Calculated properties

When HfPt7 (C2/m) is calculated with GGA-PBEsol, the D(E) averaged from about 0.4 eV below to about 0.4 eV above EF is 0.811 states/eV per atom.
We ran DFT-LDA on Co3SiGe2 (P-3m1) and found that its net magnetic moment μ is 0.26 Bohr magnetons per atom.
We ran r²SCAN on a (10-10) slab of Ga2GeMn2 (P-3m1) (d_slab = 7.1 Å) (remark: doubtful) and found that its electron work function is 4.17 eV.
When AlGaS2Se2Zn (P222) is calculated with GGA-PBEsol, the modulus of rigidity (Hill average) is 29.87 GPa, the modulus of elasticity (Hill average) is 75.29 GPa, the energy of mixing ΔE_mix (reference states: ZnGa2Se2S2 and ZnAl2Se2S2, both in space group P-42m) is 1.613 meV atom⁻¹, the Poisson's ratio (Hill) is 0.260, the longitudinal sound velocity vl (polycrystalline) is 4.689 km s⁻¹ and the vt (polycrystal) is 2.669 km s⁻¹.
When a (1 0 0) slab of Cs4O4Rh (I4/m) (d_slab = 17.2 Å) is calculated with GGA-PBEsol (remark: not the ground state), the ionization energy is 1.76 eV.
When KAgCl3 (C2/c) is calculated with SevenNet-l3i5 (machine-learned potential) (remark: doubtful: it relaxed to a cell whose proportions differ from the given one's by over 8%), the modulus of rigidity (Hill average) is 3.56 GPa, the modulus of elasticity (Hill average) is 9.44 GPa, the Poisson's ratio (Hill) is 0.328, the longitudinal sound velocity vl (polycrystalline) is 2.307 km s⁻¹, the vt (polycrystal) is 1.168 km s⁻¹ and the Debye characteristic temperature from elastic data is 122.4 K.
We ran r²SCAN on a (1 1 0) slab of CoMgRhSi (F-43m) (d_slab = 8.2 Å) and found that its surface formation energy is 1.61 J/m2.
When a (0 1 0) slab of Cu5RuTi6 (Cmm2) (d_slab = 13.1 Å) is calculated with r²SCAN, the D(E) averaged from about 0.2 eV below to about 0.2 eV above EF is 0.780 states/eV per atom.